DFT results

With r²SCAN, we obtain for tetragonal Rb2VBr5 [I4mm, No. 107] (-2.4% uniaxial deformation along [001]) (remark: doubtful: the average over energy may be far from the value at the Fermi level itself, and can even change the other way) a density of states within about 0.2 eV of the Fermi level of 0.696 states/eV per atom.